NiNbGe2 (P4/nmm) (spins alternating (100) planes) was studied in r²SCAN, where its max. atomic spin moment m_s equals 0.038 μB.
Within PET-OMAD-S (machine-learned potential), Pb5CdSeTe5 (P3m1) (under biaxial strain of -2.4% in the (0001) plane, other dimensions fixed) is found to have a strain energy of 10.93 meV per atom and an average of the two in-plane principal stresses (tension taken as positive) of -2.481 GPa.
Within GGA-PBEsol, GeSn8C (R3m) is found to have a ΔH_f of 0.4 eV per atom.
Within r²SCAN, Mg2CdY3Cu3 (Amm2) is found to have a longest Y bond length in the first coordination shell of 3.361 Å.
PbZn3S2Se2 (Pmm2) was studied in HSE12s, where its mean atomic volume equals 25 A^3/atom.
Within MACE-MPA-0 (machine-learned potential), Y2Fe17 (R-3m) is found to have a mean atomic volume of 14 A^3/atom.
C2H7N3O2 (P-1) (at 2 GPa) was studied in PET-OMAD-S+D3(BJ) (machine-learned potential), where its minimum optical phonon frequency ω_min at the Γ point (imaginary modes negative) equals 74.87 cm^-1.
Within HSE, Y5AgSe8 (I-4) ([001]–[100] shear strain: +2.25%) is found to have a theoretical minimum direct band gap of 2.591 eV and an optical transition energy (median) of 5.266 eV.